Calculated properties

crystal  symmetry  case  theory  remark  principal ⁷³Ge hyperfine value (smallest in size) [MHz]  principal ⁷³Ge hyperfine value (middle in size) [MHz]  principal ⁷³Ge hyperfine value (largest in size) [MHz]
diamond-cubic Ge  Fd-3m  In on Ge's site next to N on Ge's site, at the measured lattice, charge -1, spin 1/2, about C3v symmetry, nucleus: Ge with 4 Ge at 2.44 to 2.50 Å, 2.5 Å from the atom with the most spin, mean of 6 alike  hybrid DFT (HSE06)  the cell is far too small for this state; sensitive to the k-mesh; rough, as it's sensitive to the k-mesh; the isotropic part lacks core polarization  -13.8  -14.5  -16.2
β-Si3N4  -  Ge on the Si site next to Hf on the Si site, charge -1, spin 1/2, about C1 symmetry, nucleus: Ge with 4 N at 1.79 to 1.83 Å, part of the defect, 3.33 Å from the atom with the most spin  hybrid DFT (HSE06)  this charge is never the stable one; the isotropic part lacks core polarization  0.08  0.12  -0.24
hexagonal GeO2  -  germanium–oxygen divacancy, charge +1, spin 1/2, about C1 symmetry, nucleus: Ge with 4 O at 1.74 to 1.75 Å, 4.42 Å from the atom with the most spin  hybrid DFT (HSE06)  the isotropic part lacks core polarization  0.85  0.88  0.92